With DFT-r2SCAN, we obtain for FeMn5 in P4/mmm a maximum local moment m_max of 3.81 μ_B, a saturation magnetic polarisation Js of 0.80 T and a magnitude of the spin polarisation P at the Fermi energy of 30 %. With r2SCANh, we obtain for CuNiO4Pd in Imma a maximum local moment m_max of 1.61 μ_B, a saturation magnetic polarisation Js of 0.00 T and a lowest energy among non-FM spin configurations, referenced to FM of -55 meV per magnetic atom. With DFT-r2SCAN, we obtain for Mn3Ga2O8 in C2/m a maximum local moment m_max of 3.21 μ_B, a saturation magnetic polarisation Js of 0.00 T and a lowest energy among non-FM spin configurations, referenced to FM of -39 meV per magnetic atom. With DFT-r2SCAN, we obtain for CuGdGe in P63/mmc (remark: the magnetic order is undecided) a maximum local moment m_max of 7.06 μ_B, a saturation magnetic polarisation Js of 1.40 T, a magnitude of the spin polarisation P at the Fermi energy of 73 % and a lowest energy among non-FM spin configurations, referenced to FM of 0.0 meV per magnetic atom.